| formula | symmetry | method | result |
|---|---|---|---|
| Pt3RhV2 | Pmm2 | r²SCAN | average V Bader charge 1.27 e; average Rh Bader charge -0.43 e; average Pt Bader charge -0.70 e |
| Zn10Co2Sc | Cmcm | r²SCAN | average Sc Bader charge 1.57 e; average Co Bader charge -0.37 e; average Zn Bader charge -0.08 e |
| La4AsP2Te | P2/m | r2SCAN+rVV10 | average La Bader charge 1.65 e; average As Bader charge -1.71 e; average P Bader charge -1.79 e; average Te Bader charge -1.31 e |
| ordered YMg0.5Zn3.5 | P-4m2 | r²SCAN | average Y Bader charge 1.68 e; average Mg Bader charge 1.47 e; average Zn Bader charge -0.69 e |
| Rh2Te | P-62m | r²SCAN | average Rh Bader charge -0.18 e; average Te Bader charge 0.35 e |
| monoclinic MnSO3·3H2O | - | r2SCAN+U+rVV10 | average Mn Bader charge 1.61 e; average H Bader charge 0.64 e; average S Bader charge 2.60 e; average O Bader charge -1.34 e |
| Co5Ta3B2 | P4/mbm | r²SCAN | average Ta Bader charge 1.23 e; average Co Bader charge -0.48 e; average B Bader charge -0.65 e |
| SnMgAsP | I212121 | r2SCAN+rVV10 | average Mg Bader charge 1.61 e; average Sn Bader charge 0.95 e; average As Bader charge -1.20 e; average P Bader charge -1.35 e |
| ZnAgMg6 | I4/mmm | r²SCAN | average Mg Bader charge 0.71 e; average Ag Bader charge -2.39 e; average Zn Bader charge -1.87 e |
| ordered Ba1.5Sr0.5AmIrO6 | P-4 | r²SCAN | average Ba Bader charge 1.57 e; average Sr Bader charge 1.64 e; average Am Bader charge 2.17 e; average Ir Bader charge 1.86 e; average O Bader charge -1.20 e |
| PtPdCa | Imma | r²SCAN | average Ca Bader charge 1.40 e; average Pd Bader charge -0.52 e; average Pt Bader charge -0.88 e |
| C15H12BrFN2O4 | P1 | r2SCAN+rVV10 | average C Bader charge 0.04 e; average H Bader charge 0.09 e; average O Bader charge -0.47 e; average N Bader charge 0.47 e; average Br Bader charge -0.07 e; average F Bader charge -0.68 e |
| wurtzite gallium phosphide | P63mc | r²SCAN | average Ga Bader charge 0.92 e; average P Bader charge -0.92 e |
| CuGdSrTeSe2 | Cmcm | r2SCAN+rVV10 | average Sr Bader charge 1.51 e; average Gd Bader charge 1.81 e; average Cu Bader charge 0.19 e; average Te Bader charge -1.07 e; average Se Bader charge -1.22 e |
| CsCrSnSe4 | Pm | r2SCAN+rVV10 | average Cs Bader charge 0.81 e; average Cr Bader charge 1.28 e; average Sn Bader charge 1.40 e; average Se Bader charge -0.87 e |
| CoFeSrSi2 | I-4m2 | r²SCAN | average Sr Bader charge 1.37 e; average Fe Bader charge -0.31 e; average Co Bader charge -0.53 e; average Si Bader charge -0.27 e |